Simulation summary

r2SCAN+D3(BJ)-ATM gives P substituting for O (next to 5 Li and 1 Nb) in Li3NbO4 [I-43m] (1 in 16) a total spin magnetic moment of the cell of 1 μ_B and a largest atomic spin magnetic moment of 0.463 μ_B.
SOGGA11 gives a Te substitutional on S in ordered Mg₀.₇₅Cd₀.₂₅S [P-43m] (1 in 16) a substitutional energy of 0.78 eV.
HSE06 predicts that the (110) surface of CoPtCu [P4mm] (3.8 Å film) (remark: doubtful: it includes the strain energy of another functional's geometry) has a surface energy σ of 1.68 J m⁻².
r2SCAN+D4 gives an Au substitutional on Zn (site 2 of 3) in BaZn₅ [Cmcm] (1 in 20) an average DOS within approximately ±0.4 eV of the Fermi level of 0.395 states/eV per atom.
HISS predicts that Ba₅Mg(110) [P4/mmm] (9.2 Å film) has an average DOS within approximately ±0.2 eV of the Fermi level of 1.280 states/eV per atom.
PBEsol predicts that a neutral vacant Ag site in AgCu₇ [Cmmm] (32-atom cell) has an average DOS within approximately ±0.4 eV of the Fermi level of 0.304 states/eV per atom.
vdW-DF-C09 predicts that a Br substitutional on Te in Ca₃NTe [R-3m] (1 in 7) (remark: doubtful: it includes the strain energy of another functional's geometry) has a substitutional energy of 0.95 eV.
MGGAC gives InTiF₅(010) [Imm2] (13.4 Å film) an electron affinity χ of 5.87 eV.
r2SCAN+SOC predicts that a Ta substitutional on Pt in sudovikovite (PtSe₂) (1 in 18) (remark: doubtful: it includes the strain energy of another functional's geometry) has a substitutional energy of -0.53 eV.
PBEsol predicts that Ba₂MoO₄(001) [I4/mmm] (13.5 Å film) has an average DOS within approximately ±0.2 eV of the Fermi level of 0.436 states/eV per atom.
LDA gives a neutral Ge interstitial in SnGe13 [Imm2] (28-atom cell, Sn-rich) (remark: doubtful: it includes the strain energy of another functional's geometry) a ΔEf of 2.91 eV.
PBEsol gives FePt₈(110) [I4/mmm] (11.7 Å film) a workfunction of 5.60 eV.
HSE06 gives a neutral vacant Sr site in Sr₃GeO₅ [P-43m] (36-atom cell) a calculated largest Eg near the Fermi energy of 2.062 eV, a calculated energy of the lowest unoccupied state relative to the highest occupied state of 1.798 eV, a total spin magnetic moment of the cell of 2 μ_B and a largest atomic spin magnetic moment of 0.923 μ_B.
MACE-MPA-0 (machine-learned potential) predicts that Y2Ni2Al3Ga [Cm] has a bulk elastic modulus of 81 GPa.
WC gives the (100) surface of CdZn4Te5 [I-4] (14.6 Å film) an E_vac − E_VBM of 5.13 eV.
r2SCAN+SOC predicts that the (001) surface of Ti2Ga [Cmcm] (6.8 Å film) has a workfunction of 4.34 eV.